First-principles data

Calculations on an ordered monolayer of the amine C18H39N (R-NH2 → RNH2*, R = octadecyl) on unfunctionalized ZrN(100) (3.18 × 10¹⁴ molecules/cm², 1 per cell) with rev-vdW-DF2 yield a number of gauche dihedrals in the tail chains of 0 per cell, an average number of bonds to the surface of 1 per molecule and a N(molecule)–Zr(surface) bond length of 2.45 Å.

With rev-vdW-DF2, we obtain for an ordered monolayer of the thiol C12H26S (R-SH → RS* + H*, R = dodecyl, H* on a surface anion) on bare tetragonal SrTiO3(001), SrO-ended (3.3 molecules per nm², 1 per cell) a number of gauche dihedrals in the tail chains of 0 per cell, an average number of bonds to the surface of 2 per molecule and an avg. bond length, adsorbate S to substrate Sr of 3.00 Å.

With rev-vdW-DF2, we obtain for an ordered monolayer of the phosphonic acid C11H23O3P (R-PO(OH)2 → RPO3H* + H*, R = undec-10-enyl, H* on a surface anion) on clean anatase TiO2(101) surface (5.17 × 10¹⁴ molecules/cm², 2 per cell) (remark: protons moved, so the layer isn't quite the equation's product) a number of gauche dihedrals in the tail chains of 0 per cell, an average number of bonds to the surface of 1 per molecule and an avg. bond length, adsorbate O to substrate Ti of 2.07 Å.

Calculations on an ordered monolayer of the phosphonic acid C4H11O3P (R-PO(OH)2 → RPO3H* + ½ H2, R = butyl) on clean aluminum (111) surface (4.84 × 10¹⁴ molecules/cm², 1 per cell) with rev-vdW-DF2 yield a number of gauche dihedrals in the tail chains of 0 per cell, an average number of bonds to the surface of 2 per molecule and an avg. bond length, adsorbate O to substrate Al of 1.96 Å.